formula  symmetry  system  functional  remark  result  lab value
MgNi2  Pnma  -  PET-OMat-S (machine-learned potential)  -  polycrystalline shear modulus in the Voigt-Reuss-Hill approximation 52.68 GPa; VRH-averaged elastic modulus E 137.8 GPa; Poisson's ratio (Voigt–Reuss–Hill average) 0.308; vL (polycrystal) 5.531 km s⁻¹; polycrystalline shear wave velocity 2.916 km s⁻¹; θD from the mean sound velocity 416.5 K  -
beta-cristobalite SiO₂  I4̄2d, no. 122  -  r2SCAN  -  polycrystalline shear modulus in the Voigt-Reuss-Hill approximation 31.41 GPa; VRH-averaged elastic modulus E 66.76 GPa; elastic tensor component C11 89.45 GPa; elastic tensor component C12 -42.18 GPa; elastic tensor component C13 16.21 GPa  SiO2 (amorphous): Young's modulus 69 GPa (298 K); SiO2 (amorphous, vitreous): shear modulus 31 GPa (298 K)
Ag2ZnSnS4  Ama2  -  MACE-MPA-0 (machine-learned potential)  -  polycrystalline shear modulus in the Voigt-Reuss-Hill approximation 14.42 GPa; VRH-averaged elastic modulus E 39.55 GPa; largest normal-mode wavenumber at the simulation cell's Brillouin-zone center 336.6 cm^-1; energy relative to the ordered I4̄2m structure 10.04 meV/atom; Poisson's ratio (Voigt–Reuss–Hill average) 0.371; vL (polycrystal) 3.892 km s⁻¹  -
Zn₃Pt₂La  P6/mmm, no. 191  -  PET-OMat-S (machine-learned potential)  -  polycrystalline shear modulus in the Voigt-Reuss-Hill approximation 41.40 GPa; VRH-averaged elastic modulus E 109.7 GPa; elastic tensor component C11 150.7 GPa; elastic tensor component C12 65.25 GPa; elastic tensor component C13 80.40 GPa; elastic tensor component C33 194.3 GPa  -
BaMgTe2  P4/mmm  -  LDA  -  polycrystalline shear modulus in the Voigt-Reuss-Hill approximation 19.33 GPa; VRH-averaged elastic modulus E 49.77 GPa; elastic tensor component C11 65.20 GPa; elastic tensor component C12 37.98 GPa; elastic tensor component C13 13.94 GPa; elastic tensor component C33 89.21 GPa  -
C₁₇H₁₀N₅O₈S₄  P1̄, no. 2  -  rVV10  -  polycrystalline shear modulus in the Voigt-Reuss-Hill approximation 6.18 GPa; VRH-averaged elastic modulus E 16.51 GPa; Poisson's ratio (Voigt–Reuss–Hill average) 0.336  -
TiMgBr₆  R3̄, no. 148  -  SevenNet-l3i5 (machine-learned potential)  -  polycrystalline shear modulus in the Voigt-Reuss-Hill approximation 13.21 GPa; VRH-averaged elastic modulus E 32.61 GPa; elastic tensor component C11 33.52 GPa; elastic tensor component C12 6.94 GPa; elastic tensor component C13 15.82 GPa; elastic tensor component C33 46.44 GPa  -
SrPdP6  C2/m  -  PET-OMat-S (machine-learned potential)  -  polycrystalline shear modulus in the Voigt-Reuss-Hill approximation 20.04 GPa; VRH-averaged elastic modulus E 51.40 GPa; Poisson's ratio (Voigt–Reuss–Hill average) 0.282; vL (polycrystal) 4.322 km s⁻¹; polycrystalline shear wave velocity 2.380 km s⁻¹; θD from the mean sound velocity 280.6 K  -
Fe2Pt6CuAg  Cm  -  PET-OMat-S (machine-learned potential)  -  polycrystalline shear modulus in the Voigt-Reuss-Hill approximation 58.37 GPa; VRH-averaged elastic modulus E 158.2 GPa; Poisson's ratio (Voigt–Reuss–Hill average) 0.355; vL (polycrystal) 4.007 km s⁻¹; polycrystalline shear wave velocity 1.897 km s⁻¹; θD from the mean sound velocity 258.4 K  -
ordered Hf₀.₅Zr₀.₅Sb₀.₅As₀.₅  P3̄m1, no. 164  -  PET-OMat-S (machine-learned potential)  -  polycrystalline shear modulus in the Voigt-Reuss-Hill approximation 56.66 GPa; VRH-averaged elastic modulus E 144.9 GPa; largest normal-mode wavenumber at the simulation cell's Brillouin-zone center 255.1 cm^-1; energy relative to the ordered P6̄m2 structure 0.916 meV/atom; Poisson's ratio (Voigt–Reuss–Hill average) 0.279; vL (polycrystal) 4.611 km s⁻¹  -
AuYTe₂  P3̄m1, no. 164  -  AM05  doubtful: the cell is unstable against strain in DFT  polycrystalline shear modulus in the Voigt-Reuss-Hill approximation 18.12 GPa; VRH-averaged elastic modulus E 50.05 GPa; elastic tensor component C11 91.94 GPa; elastic tensor component C12 50.65 GPa; elastic tensor component C13 58.73 GPa; elastic tensor component C33 117.0 GPa  -
Al₄Ni₂CoW  P4/mmm, no. 123  -  PET-OMat-S (machine-learned potential)  doubtful: it relaxed to a cell whose proportions differ from the given one's by over 8%  polycrystalline shear modulus in the Voigt-Reuss-Hill approximation 56.78 GPa; VRH-averaged elastic modulus E 152.7 GPa; elastic tensor component C11 233.7 GPa; elastic tensor component C12 107.8 GPa; elastic tensor component C13 149.4 GPa; elastic tensor component C33 190.1 GPa  -
SnGe₁₂Si  R3m, no. 160  -  PET-OMAD-S (machine-learned potential)  -  polycrystalline shear modulus in the Voigt-Reuss-Hill approximation 35.85 GPa; VRH-averaged elastic modulus E 90.03 GPa; elastic tensor component C11 114.6 GPa; elastic tensor component C12 36.82 GPa; elastic tensor component C13 31.06 GPa; elastic tensor component C33 125.4 GPa  -
Ga₂V₅C₃  R3̄m, no. 166  -  PET-OMat-S (machine-learned potential)  -  polycrystalline shear modulus in the Voigt-Reuss-Hill approximation 123.4 GPa; VRH-averaged elastic modulus E 299.0 GPa; elastic tensor component C11 325.0 GPa; elastic tensor component C12 77.12 GPa; elastic tensor component C13 115.3 GPa; elastic tensor component C33 288.1 GPa  -
CuGdGe  P6₃/mmc, no. 194  -  PET-OMat-S (machine-learned potential)  -  polycrystalline shear modulus in the Voigt-Reuss-Hill approximation 51.39 GPa; VRH-averaged elastic modulus E 127.2 GPa; elastic tensor component C11 176.2 GPa; elastic tensor component C12 51.13 GPa; elastic tensor component C13 53.27 GPa; elastic tensor component C33 92.13 GPa  -
Bi4SnS4  C2/m  -  PET-OMat-S (machine-learned potential)  -  polycrystalline shear modulus in the Voigt-Reuss-Hill approximation 11.51 GPa; VRH-averaged elastic modulus E 30.37 GPa; Poisson's ratio (Voigt–Reuss–Hill average) 0.319; vL (polycrystal) 2.595 km s⁻¹; polycrystalline shear wave velocity 1.338 km s⁻¹; θD from the mean sound velocity 141.9 K  -
Hg₂SnPb₃Te₆  Cmmm, no. 65  -  MACE-MPA-0 (machine-learned potential)  -  polycrystalline shear modulus in the Voigt-Reuss-Hill approximation 15.06 GPa; VRH-averaged elastic modulus E 39.62 GPa; Poisson's ratio (Voigt–Reuss–Hill average) 0.316; vL (polycrystal) 2.651 km s⁻¹; polycrystalline shear wave velocity 1.376 km s⁻¹; θD from the mean sound velocity 142.7 K  -
AuAgSr₂O₄  C2/m, no. 12  -  PBEsol  -  polycrystalline shear modulus in the Voigt-Reuss-Hill approximation 33.37 GPa; VRH-averaged elastic modulus E 89.31 GPa; Poisson's ratio (Voigt–Reuss–Hill average) 0.338; vL (polycrystal) 4.311 km s⁻¹; polycrystalline shear wave velocity 2.132 km s⁻¹  -
WNb2Mo4  R3m  -  PET-OMAD-S (machine-learned potential)  -  polycrystalline shear modulus in the Voigt-Reuss-Hill approximation 28.10 GPa; VRH-averaged elastic modulus E 80.85 GPa; elastic tensor component C11 308.1 GPa; elastic tensor component C12 158.7 GPa; elastic tensor component C13 171.0 GPa; elastic tensor component C33 370.8 GPa  -
MgAuY₂  Fm3̄m, no. 225  fixed Y₂AuZn cell  PET-MAD-S 1.6 (machine-learned potential)  -  polycrystalline shear modulus in the Voigt-Reuss-Hill approximation 25.48 GPa; VRH-averaged elastic modulus E 69.16 GPa; elastic tensor component C11 94.44 GPa; elastic tensor component C12 73.73 GPa; elastic tensor component C44 45.82 GPa; Poisson's ratio (Voigt–Reuss–Hill average) 0.357  -
Cu₃Pt₅  P4/mmm, no. 123  -  EAM (force field)  -  polycrystalline shear modulus in the Voigt-Reuss-Hill approximation 62.08 GPa; VRH-averaged elastic modulus E 169.9 GPa; elastic tensor component C11 324.1 GPa; elastic tensor component C12 159.5 GPa; elastic tensor component C13 190.9 GPa; elastic tensor component C33 228.4 GPa  -
Pt₃Ni₄  Imm2, no. 44  -  PET-OMat-S (machine-learned potential)  -  polycrystalline shear modulus in the Voigt-Reuss-Hill approximation 77.74 GPa; VRH-averaged elastic modulus E 208.0 GPa; Poisson's ratio (Voigt–Reuss–Hill average) 0.338; vL (polycrystal) 4.610 km s⁻¹; polycrystalline shear wave velocity 2.282 km s⁻¹; θD from the mean sound velocity 324.1 K  -
Pb₂CoV₅  P4̄m2, no. 115  -  MACE-MPA-0 (machine-learned potential)  -  polycrystalline shear modulus in the Voigt-Reuss-Hill approximation 35.43 GPa; VRH-averaged elastic modulus E 97.09 GPa; elastic tensor component C11 184.8 GPa; elastic tensor component C12 105.9 GPa; elastic tensor component C13 76.46 GPa; elastic tensor component C33 234.4 GPa  -
ordered PbSe₀.₈Te₀.₂  I4/m, no. 87  -  PET-OMat-S (machine-learned potential)  -  polycrystalline shear modulus in the Voigt-Reuss-Hill approximation 21.22 GPa; VRH-averaged elastic modulus E 54.62 GPa; elastic tensor component C11 92.01 GPa; elastic tensor component C12 24.81 GPa; elastic tensor component C13 11.96 GPa; elastic tensor component C33 102.7 GPa  -